* AlCu$_2$ in P$\bar{3}$m1, trigonal: MS-PBEl density of states within about 0.2 eV of the Fermi level 0.217 states/eV per atom
* Ag$_2$Sr$_2$AsPO$_8$ in Amm2, orthorhombic: r2SCAN+D3(BJ) formation energy -2.11 eV/atom
* Al$_2$MgCa$_2$Se$_6$ in P1, triclinic: PBEsol shear modulus (Hill average) 10.29 GPa, Young's modulus (Hill average) 27.23 GPa, highest zone-centre vibration of the computed cell 391.0 cm⁻¹, Poisson's ratio (Hill average) 0.324, longitudinal speed of sound in a polycrystal 3.470 km/s, transverse speed of sound in a polycrystal 1.772 km/s
* ZnRb$_4$P$_2$ in R$\bar{3}$m, rhombohedral: MACE-MPA-0 (machine-learned potential) formation energy -0.37 eV/atom